First-principles data

Calculations on Fr₃KTe₂ (francium potassium telluride) in P4̄m2 with r2SCAN+rVV10 yield an atomic volume of 57 Å³ per atom.
Calculations on Na4PaO5 in I4/m with DFT-r2SCAN yield a formation energy from the elements of -2.4 eV atom⁻¹.
Calculations on NiTe2Se2 in C2/m with r2SCAN+rVV10 yield a N_3d(EF) of Ni in states/(eV·Ni atom) of 0.60, a N_5s(EF) of Te in states/(eV·Te atom) of 0.027, a N_5p(EF) of Te in states/(eV·Te atom) of 0.39 and a N_4p(EF) of Se in states/(eV·Se atom) of 0.29.
Calculations on ZrNi₆Si₄ (zirconium nickel silicide) in P6̄m2 with DFT-r2SCAN yield an absorptive part ε2 of the interband dielectric function averaged from 800 to 2500 nm of 30.
With r2SCAN+rVV10, we obtain for NaLi₂Tl₃Br₆ (sodium lithium thallium bromide) in C2/m a formation energy from the elements of -1.3 eV atom⁻¹.
With DFT-r2SCAN, we obtain for IrNb₄S₈ (iridium niobium sulfide) in P6₃/mmc a λ at the reflectance dip of 720 nm and a minimum reflectance of the dip of 34 %.
With DFT-r2SCAN, we obtain for intermetallic AgAu₁₂Al₆ in R3̄ an Ag 4d electron count per atom (filled states) of 9.9, a centre of gravity of the occupied Ag 4d states with respect to the Fermi energy of -4.32 eV, an Au 5d electron count per atom (filled states) of 9.7, a centre of gravity of the occupied Au 5d states with respect to the Fermi energy of -5.08 eV, an Al 3p electron count per atom (filled states) of 2.4 and a centre of gravity of the occupied Al 3p states with respect to the Fermi energy of -4.45 eV.
Calculations on NaAgZn2F6 in C2/c with DFT-r2SCAN yield a first-neighbor distance r(Zn–F) of 1.90 Å, a first-neighbor distance r(Na–F) of 2.21 Å and a first-neighbor distance r(Ag–F) of 2.48 Å.
Calculations on K₃Hg(NO₂)₄(NO₃) in Pnma with DFT-r2SCAN yield an electron effective mass along b of 19 m_e and an electron effective mass along [001] of 35 m_e.
With DFT-r2SCAN, we obtain for Gd2Co2Al in Immm a plasma frequency of 3.49 eV, an rms electron group velocity at EF of 3.44 ×10⁵ m/s, a λ × ρ0 of 15.9 ×10⁻¹⁶ Ω m², a lowest plasma frequency ωp of 2.63 eV, a plasma frequency along the direction where it is highest of 4.18 eV and a ρλ product along the best axis of 12.2 ×10⁻¹⁶ Ω m².
With DFT-r2SCAN, we obtain for CuMgF5 in Immm a formation energy from the elements of -2.5 eV atom⁻¹.
With r2SCAN+rVV10, we obtain for Cs8I4Cl3F in R-3m a Cs 5p electron count per atom (filled states) of 6.0, an occupied Cs 5p band centre relative to the VBM of -7.09 eV, an I 5p electron count per atom (filled states) of 5.7, an occupied I 5p band centre relative to the VBM of -0.50 eV, a Cl 3p electron count per atom (filled states) of 5.8 and an occupied Cl 3p band centre relative to the VBM of -1.56 eV.